Calculated properties

Task: estimate the r2SCAN+D3(BJ) result for SnPtS2Te2 [P2/m, no. 10] (uniaxial strain ε = -3.6% along [100]).
Answer: volume 25.1 Å³ per atom

Q: What does PBE0+SOC give for Cd2Hg3S5 [R3m]?
A: The volume is 25.5 Å³ per atom.

Q: What does optB88-vdW give for YTiPdCu [F-43m, no. 216]?
A: The formation energy is -0.32 eV per atom.

Q: What does DFT (r2SCAN) give for Cs3KRb2Au3Br3 [Cm, no. 8] (same cell size and shape as Cs3KRb2Au3Cl3)?
A: The static dielectric constant is 5.2.